With DFT (PBEsol), we obtain for ordered Ga0.5Al1.5BAs3 in #156 (remark: doubtful) a c-axis phonon thermal conductivity κph at T = 300 K of 14.27 W/m-K.
With DFT (PBEsol), we obtain for MgZr2N in #166 a D(E) averaged from about 0.2 eV below to about 0.2 eV above EF of 0.778 states/eV per atom, a mean Fermi speed of 2.879 10⁵ m/s, a Drude plasma energy ħω_p averaged over directions of 3.694 eV, an ab-plane unscreened plasma frequency of 3.745 eV, a c-axis Drude plasma frequency of 3.591 eV and a ρ0λ averaged over transport directions of 12.17 10⁻¹⁶ Ω m².
Calculations on wurtzite CdO with HSE06 hybrid DFT (remark: doubtful: it includes the strain energy of another functional's geometry) yield an E_form of -1.0 eV per atom. Experiment gives CdO (Fm-3m) a formation enthalpy of -62.35 kcal/mol (298 K).
Calculations on Cr2Pt3 in #139 with r2SCAN+SOC yield a D(E) averaged from about 0.2 eV below to about 0.2 eV above EF of 1.000 states/eV per atom, a largest on-site spin moment of 2.687 μ_B and a maximum on-site orbital magnetic moment (absolute value) of 0.058 μ_B.